According to GGA-PBEsol, β-chromium(II) pyrophosphate has a magnetic moment of 0.73 μB per atom.
According to GGA-PBEsol, Co2NiIn2 (R3m) has a K0 of 130 GPa.
According to HISS, Ti2Se3 (R-3m) (-1% uniaxial strain along [11-20]) has a mean density of states in a window of roughly ±0.2 eV centred on EF of 0.467 states/eV per atom.
At the r2SCAN meta-GGA level, Ti3VMoN5 (R3m) shows a formation energy per atom of -1.48 eV atom⁻¹.